## amorphous HfO$_{2}$ surface bearing 6.7 OH groups per nm², reaction EtSH → SEt* + H* (by S-H scission; EtSH = ethanethiol), 1.19 nm² cell, gas at 10 Pa
transition-state theory on rev-vdW-DF2//r²SCAN+rVV10 results
remark: this method missed its lab check on sticking probabilities; one patch of a glass that a learned potential made; other bonds change too; the product can fall back, so it assumes a further step that takes 1 s; with estimated vibrations
log10 of the net rate per site in s⁻¹, ignoring competing reactions (150 °C): -5.7
log10 of the net rate per site in s⁻¹, ignoring competing reactions (250 °C): -7.2
log10 of the net rate per site in s⁻¹, ignoring competing reactions (350 °C): -8.2
log10 of the net rate per site in s⁻¹, ignoring competing reactions (450 °C): -8.9

## amorphous SiO$_{2}$ surface bearing 4.1 OH groups per nm², reaction [C2F3O2]* + Mo(CO)6 → [C2F3O2]Mo(CO)5* + CO at a full inhibitor layer of CF3COOH (bound by CF3COOH + OH* → C2O2F3* + H2O; 3.4 per nm²), 1.45 nm² cell, gas at 10 Pa
transition-state theory on rev-vdW-DF2//r²SCAN+rVV10 results
remark: not checked against measurements; an unconfirmed saddle; one patch of a glass that a learned potential made; the slab has a lower form; with estimated vibrations
log10 of the net rate per site in s⁻¹, ignoring competing reactions (150 °C): -12.7
log10 of the net rate per site in s⁻¹, ignoring competing reactions (250 °C): -10.2
log10 of the net rate per site in s⁻¹, ignoring competing reactions (350 °C): -8.5

## amorphous Al$_{2}$O$_{3}$ surface bearing 7.2 OH groups per nm², reaction SiMe2(nBu)(NMe2) → SiMe2(nBu)* + NMe2* (SiMe2(nBu)(NMe2) = butyl(dimethylamino)dimethylsilane), 2.22 nm² cell, gas at 10 Pa
transition-state theory on r²SCAN+rVV10 results
remark: this method missed its lab check on sticking probabilities; one patch of a glass that a learned potential made; the product can fall back, so it assumes a further step that takes 1 s; the slab has a lower form; with estimated vibrations
log10 of the net rate per site in s⁻¹, ignoring competing reactions (150 °C): -19.2
log10 of the net rate per site in s⁻¹, ignoring competing reactions (250 °C): -18.9
log10 of the net rate per site in s⁻¹, ignoring competing reactions (350 °C): -18.7
log10 of the net rate per site in s⁻¹, ignoring competing reactions (450 °C): -18.6

## clean Mo(110) surface, reaction MoOCl4 → MoOCl3* + Cl*, 1.12 nm² cell, gas at 10 Pa
transition-state theory on r²SCAN+rVV10 results
remark: this method missed its lab check on sticking probabilities; a lower, reacted state exists; an upper limit; no saddle was found
log10 of the net rate per site in s⁻¹, ignoring competing reactions (150 °C): 4.2
log10 of the net rate per site in s⁻¹, ignoring competing reactions (250 °C): 4.2
log10 of the net rate per site in s⁻¹, ignoring competing reactions (350 °C): 4.1
log10 of the net rate per site in s⁻¹, ignoring competing reactions (450 °C): 4.1

## clean Ru(0001) surface, reaction RuCp2 → C10H9Ru* + H* (by C-H scission; RuCp2 = bis(cyclopentadienyl)ruthenium), 1.01 nm² cell, gas at 10 Pa
transition-state theory on rev-vdW-DF2//r²SCAN+rVV10 results
remark: this method missed its lab check on sticking probabilities; a higher saddle may lie on the way; assumes that the H is carried off; crowded by its periodic images; the adsorbed molecule has a nearly broken bond
log10 of the net rate per site in s⁻¹, ignoring competing reactions (150 °C): 4.2
log10 of the net rate per site in s⁻¹, ignoring competing reactions (250 °C): 4.2
log10 of the net rate per site in s⁻¹, ignoring competing reactions (350 °C): 4.1
log10 of the net rate per site in s⁻¹, ignoring competing reactions (450 °C): 4.1

## amorphous Ta$_{2}$O$_{5}$ surface bearing 4.7 OH groups per nm², reaction [C4H9S]* + MoO2Cl2 → Cl* + [C4H9S]MoO2Cl at a full inhibitor layer of butanethiol (bound by BuSH + OH* → C4H9S* + H2O; 3.1 per nm²), less one molecule per cell,, 1.27 nm² cell, gas at 10 Pa
transition-state theory on optB88-vdW//r²SCAN+rVV10 results
remark: not checked against measurements; one patch of a glass that a learned potential made; the slab has a lower form; with estimated vibrations
log10 of the net rate per site in s⁻¹, ignoring competing reactions (250 °C): 4.1
log10 of the net rate per site in s⁻¹, ignoring competing reactions (400 °C): 3.6
log10 of the net rate per site in s⁻¹, ignoring competing reactions (550 °C): 2.9

## a-Si$_{3}$N$_{4}$ with 4.3 NH$_{2}$/nm² and 4.3 NH/nm², reaction N-H* + HfI4 → N-HfI3* + HI at a full inhibitor layer of acetylacetone (enol) (bound by Hacac + NH2* → C5H7O2* + NH3; 3.4 per nm²), 1.16 nm² cell, gas at 10 Pa
transition-state theory on r²SCAN+rVV10 results
remark: not checked against measurements; from a constrained structure, not a true saddle; its edge-sharing tetrahedra may be unusually reactive; one patch of a glass that a learned potential made; other bonds change too; the final products' energy is unknown; the slab has a lower form; with estimated vibrations
log10 of the net rate per site in s⁻¹, ignoring competing reactions (150 °C): -56.3
log10 of the net rate per site in s⁻¹, ignoring competing reactions (250 °C): -44.7
log10 of the net rate per site in s⁻¹, ignoring competing reactions (350 °C): -38.0

## bare W(110), reaction EtOH → C2H5O* + H* (by C-H scission; EtOH = ethanol), 1.13 nm² cell, gas at 10 Pa
transition-state theory on r²SCAN+rVV10 results
remark: this method missed its lab check on sticking probabilities; assumes that the H is carried off; with estimated vibrations
log10 of the net rate per site in s⁻¹, ignoring competing reactions (150 °C): 4.6
log10 of the net rate per site in s⁻¹, ignoring competing reactions (250 °C): 4.5
log10 of the net rate per site in s⁻¹, ignoring competing reactions (350 °C): 4.4
log10 of the net rate per site in s⁻¹, ignoring competing reactions (450 °C): 4.2

## amorphous TiO$_{2}$ surface bearing 4.1 OH groups per nm², reaction [C2H5O]* + MoO2Cl2 → Cl* + [C2H5O]MoO2Cl at a full inhibitor layer of ethanol (bound by EtOH + OH* → C2H5O* + H2O; 4.1 per nm²), less one molecule per cell,, 1.46 nm² cell, gas at 10 Pa
transition-state theory on optB88-vdW//r²SCAN+rVV10 results
remark: not checked against measurements; in the adsorbed product the ligand only bridges to the surface; no saddle was found; one patch of a glass that a learned potential made; the products lie above the transition state; with estimated vibrations
log10 of the net rate per site in s⁻¹, ignoring competing reactions (250 °C): 3.8
log10 of the net rate per site in s⁻¹, ignoring competing reactions (400 °C): 4.0
log10 of the net rate per site in s⁻¹, ignoring competing reactions (550 °C): 4.0

## clean Cu(111) surface, reaction [CHO2]* + Hf(NMe2)4 → NMe2* + [CHO2]Hf(NMe2)3* (Hf(NMe2)4 = tetrakis(dimethylamido)hafnium) at a full inhibitor layer of HCOOH (bound by HCOOH → CHO2* + ½ H2; 6.7 per nm²), 1.48 nm² cell, gas at 10 Pa
transition-state theory on optB88-vdW//r²SCAN+rVV10 results
remark: not checked against measurements; a by-product's leaving isn't counted; from a constrained structure, not a true saddle; other bonds change too; the product can fall back, so it assumes a further step that takes 1 s; with estimated vibrations
log10 of the net rate per site in s⁻¹, ignoring competing reactions (150 °C): -5.8
log10 of the net rate per site in s⁻¹, ignoring competing reactions (250 °C): -5.7
log10 of the net rate per site in s⁻¹, ignoring competing reactions (350 °C): -5.7

## amorphous WO$_{3}$ with an OH density of 4.1 nm⁻², as a model of native W oxide, reaction [C4H12NSi]H* + Ru(EtCp)2 → [C4H12NSi]Ru(EtCp)* + EtCpH (Ru(EtCp)2 = bis(ethylcyclopentadienyl)ruthenium) at a full inhibitor layer of bis(dimethylamino)dimethylsilane (bound by SiMe2(NMe2)2 + 2 H* → SiC4H13N* + C2H7N; 2.0 per nm²), 1.46 nm² cell, gas at 10 Pa
transition-state theory on r²SCAN+rVV10 results
remark: not checked against measurements; a structure isn't fully relaxed; from a constrained structure, not a true saddle; one patch of a glass that a learned potential made; the final products' energy is unknown; with estimated vibrations
log10 of the net rate per site in s⁻¹, ignoring competing reactions (150 °C): -49.8
log10 of the net rate per site in s⁻¹, ignoring competing reactions (250 °C): -40.5
log10 of the net rate per site in s⁻¹, ignoring competing reactions (350 °C): -34.2

## clean TiN(100), reaction SiMe3Cl → SiC3H9* + Cl* (SiMe3Cl = chlorotrimethylsilane), 1.16 nm² cell, gas at 10 Pa
transition-state theory on optB88-vdW//r²SCAN+rVV10 results
remark: r2SCAN+rVV10 missed its lab check on sticking probabilities; its electronic state is in doubt; with estimated vibrations
log10 of the net rate per site in s⁻¹, ignoring competing reactions (150 °C): -5.2
log10 of the net rate per site in s⁻¹, ignoring competing reactions (250 °C): -4.3
log10 of the net rate per site in s⁻¹, ignoring competing reactions (350 °C): -3.7
log10 of the net rate per site in s⁻¹, ignoring competing reactions (450 °C): -3.8